Calculated properties

A surface O atom (bonded to 2 Zr; accepting an H bond from N; 0.4 Å below the adsorbate-free surface's top heavy atom) beside reacted Hf(NEtMe)4 (turned into C12H33HfN4 (with H from the slab, on O and Zr)) on hydroxylated monoclinic ZrO2(-111), with 4.5 bridging OH per nm² (coverage 0.75 per nm²) was studied in r²SCAN ΔSCF on r²SCAN+rVV10 geometries (remark: its lab check passed, but had no case like this; other products may be lower), where its core-level O 1s binding energy (from the vacuum level of the adsorbate-free surface, calibrated to one measured line) equals 533.69 eV, its core-level O 1s binding-energy shift (relative to the substrate's own line) equals -0.97 eV, its initial-state part of the O 1s shift (relative to the substrate's own line) equals -0.89 eV and its final-state (screening) part of the O 1s shift (relative to the substrate's own line) equals -0.08 eV.
Within r²SCAN+rVV10, lithium- and indium-codoped wurtzite ZnO, with 25% and 25% of cation sites occupied, respectively (σ = 0, single SQS configuration, Zn24Li12In12O48) is found to have a volume per cation site of 24.16 Å³, a c/a ratio of 1.531 and a mean internal parameter u of 0.3964.